DFT results

According to PW6B95-D3(BJ)//ωB97X-D3(BJ), the gas-phase abstraction Ru(Me-amd)2(CO)2 + OH → Ru(CH3NC(CH2)NCH3)(Me-amd)(CO)2 + H2O (Me-amd: N,N'-dimethylacetamidinate) (remark: the same calculation in ωB97M-V missed its lab check on transition metals' reaction enthalpies) has a reaction enthalpy at 298 K of -94.7 kJ/mol.